{"compound": "Fe(110) on TiO2(101) (rutile structure)", "method": "r²SCAN+rVV10", "interfacial distance [Å]": 1.59}
{"compound": "interface between Sb (0001) and Ta₂O₅ (100)", "method": "r²SCAN+rVV10", "interfacial distance [Å]": 2.90}
{"compound": "W(110) on MgTiO3(10−14) (ilmenite structure)", "method": "r²SCAN+rVV10", "interfacial distance [Å]": 1.38}
{"compound": "interface between Pd (001) and CaTiO₃ (001)", "method": "r²SCAN+rVV10", "interfacial distance [Å]": 1.94}
{"compound": "interface between Pt₃Sn (111) and InTaO₄ (010)", "method": "r²SCAN+rVV10", "interfacial distance [Å]": 2.09}
{"compound": "interface between Rh (111) and CoSi (001)", "method": "r²SCAN+rVV10", "interfacial distance [Å]": 1.85}
{"compound": "interface between Os (0001) and tetragonal zirconia-structured HfO₂ (101)", "method": "r²SCAN+rVV10", "interfacial distance [Å]": 2.07}
{"compound": "Ir(111) on CeO2(111) (fluorite structure)", "method": "r²SCAN+rVV10", "interfacial distance [Å]": 2.01}
{"compound": "Rh(001) on Zr-ended SrZrO3(101) (orthorhombic perovskite structure)", "method": "r²SCAN+rVV10", "interfacial distance [Å]": 2.03}
{"compound": "Be(0001) on YOF(0001) (rhombohedral oxyfluoride structure)", "method": "r²SCAN+rVV10", "interfacial distance [Å]": 2.22}
{"compound": "interface between CuAu (101) and ZrSi₂ (111)", "method": "r²SCAN+rVV10", "interfacial distance [Å]": 1.56}
{"compound": "interface between Co (0001) and Ti-terminated Ti₅Si₃ (0001)", "method": "r²SCAN+rVV10", "interfacial distance [Å]": 1.50}